Simulation summary

1. rhombohedral Pd17Ba2 in R-3m: r2SCAN NN Pd–Pd separation 2.65 angstrom, NN Ba–Pd separation 3.26 angstrom
2. Sc4NiIn12 in Im-3m: r2SCAN NN Ni–In separation 2.50 angstrom, NN In–In separation 3.06 angstrom, NN Sc–In separation 3.22 angstrom
3. monoclinic PbNbP2O8 in C2/m: r2SCAN NN P–O separation 1.50 angstrom, NN Nb–O separation 1.95 angstrom, NN Pb–O separation 2.62 angstrom
4. monoclinic AlFeKF6 in C2/c: r²SCAN+U NN Al–F separation 1.81 angstrom, NN Fe–F separation 2.07 angstrom, NN K–F separation 2.65 angstrom
5. rhombohedral PtNiTe3 in R-3m: r²SCAN+rVV10 NN Ni–Ni separation 2.51 angstrom, NN Ni–Te separation 2.53 angstrom, NN Pt–Te separation 2.67 angstrom
6. orthorhombic Ga6Ag6Ca in Immm: r2SCAN NN Ga–Ga separation 2.63 angstrom, NN Ag–Ga separation 2.69 angstrom, NN Ag–Ag separation 2.83 angstrom, NN Ca–Ag separation 3.23 angstrom
7. orthorhombic Rh5Ti2P in Pbam: r2SCAN NN Rh–P separation 2.42 angstrom, NN Ti–Rh separation 2.57 angstrom
8. tetragonal MnMgLaGe2 in I-4m2: r2SCAN NN Ge–Ge separation 2.59 angstrom, NN Mg–Ge separation 2.64 angstrom, NN Mn–Ge separation 2.64 angstrom, NN La–Ge separation 3.30 angstrom
9. cubic Al13Mg16 in I-43m: r2SCAN NN Al–Al separation 2.68 angstrom, NN Mg–Al separation 2.90 angstrom
10. ScIrPdGa in F-43m: r2SCAN NN Ir–Ga separation 2.72 angstrom, NN Sc–Ir separation 2.72 angstrom, NN Sc–Pd separation 2.72 angstrom
11. SrPd2Sb in R-3m: r2SCAN NN Pd–Sb separation 2.71 angstrom, NN Sr–Pd separation 3.08 angstrom
12. monoclinic Ni7Fe3 in C2/m: r2SCAN NN Fe–Ni separation 2.45 angstrom, NN Ni–Ni separation 2.48 angstrom
13. monoclinic Ag2RhSr8 in C2/m: r²SCAN+rVV10 NN Ag–Ag separation 2.86 angstrom, NN Sr–Rh separation 2.87 angstrom, NN Sr–Ag separation 3.19 angstrom
14. rhombohedral Ca2Sr3 in R-3m: r2SCAN NN Sr–Ca separation 4.15 angstrom, NN Sr–Sr separation 4.15 angstrom
15. tetragonal Y3Te4 in I4/mmm: r²SCAN+rVV10 NN Y–Te separation 3.02 angstrom
16. orthorhombic MoFeCs2S4 in Fddd: r²SCAN+rVV10 NN Fe–S separation 2.26 angstrom, NN Mo–S separation 2.28 angstrom, NN Cs–S separation 3.57 angstrom
17. hexagonal In2Zn2O5 in P6_3/mmc: r2SCAN NN Zn–O separation 1.96 angstrom, NN In–O separation 1.98 angstrom
18. rhombohedral TbPm3Cs4Se8 in R-3m: r²SCAN+rVV10 NN Tb–Se separation 2.91 angstrom, NN Pm–Se separation 2.95 angstrom, NN Cs–Se separation 3.57 angstrom
19. orthorhombic TiCr3La3BaO12 in Pmmm: r²SCAN+U NN Cr–O separation 1.94 angstrom, NN Ti–O separation 1.95 angstrom, NN La–O separation 2.63 angstrom, NN Ba–O separation 2.77 angstrom
20. orthorhombic Sn3Nb in Imm2: r2SCAN NN Nb–Sn separation 2.85 angstrom, NN Sn–Sn separation 2.97 angstrom
21. tetragonal Ag4Sc in I4/mmm: r2SCAN NN Ag–Ag separation 2.87 angstrom, NN Sc–Ag separation 2.90 angstrom
22. Cs2TeBr2F4 in I4/mmm: r²SCAN+rVV10 NN Te–F separation 2.06 angstrom, NN Te–Br separation 2.78 angstrom, NN Cs–F separation 2.95 angstrom
23. monoclinic VPuRbS4 in P2_1/m: r²SCAN+rVV10 NN V–S separation 2.16 angstrom, NN Pu–S separation 2.81 angstrom, NN Rb–S separation 3.26 angstrom
24. tetragonal Ga3Pt4Ca2As in P-4m2: r2SCAN NN Pt–Ga separation 2.46 angstrom, NN Pt–As separation 2.53 angstrom, NN Ca–Pt separation 3.20 angstrom
25. monoclinic C10H10Ag3N3O12S2 in Pc: r²SCAN+rVV10 NN O–H separation 0.98 angstrom, NN N–H separation 1.04 angstrom, NN C–H separation 1.08 angstrom, NN O–N separation 1.25 angstrom, NN C–O separation 1.26 angstrom, NN C–C separation 1.36 angstrom
26. rhombohedral Ga2HgI2 in R-3m: r²SCAN+rVV10 NN Hg–Ga separation 2.95 angstrom, NN Ga–I separation 3.01 angstrom
27. triclinic C9H9ClCuN5 in P-1: r²SCAN+rVV10 NN C–H separation 1.08 angstrom, NN N–N separation 1.31 angstrom, NN C–N separation 1.33 angstrom, NN C–C separation 1.38 angstrom, NN Cu–N separation 1.96 angstrom, NN Cu–Cl separation 2.23 angstrom
28. orthorhombic Cu4CaBa2O8 in Cmmm: r2SCAN NN Cu–O separation 1.81 angstrom, NN Ca–O separation 2.45 angstrom, NN Ba–O separation 2.73 angstrom
29. SrAl2Cm2O7 in I4/mmm: r2SCAN NN Al–O separation 1.86 angstrom, shortest Cm–O bond length 2.35 angstrom, NN Sr–O separation 2.63 angstrom
30. orthorhombic AlRuSc in Pnma: r2SCAN NN Ru–Al separation 2.56 angstrom, NN Sc–Ru separation 2.76 angstrom
31. monoclinic PuLi4O4 in C2/m: r2SCAN NN Li–O separation 1.89 angstrom, NN Pu–O separation 2.14 angstrom
32. trigonal SnPbKBr6 in P-31c: r²SCAN+rVV10 NN Sn–Br separation 2.78 angstrom, NN Pb–Br separation 3.02 angstrom, NN K–Br separation 3.24 angstrom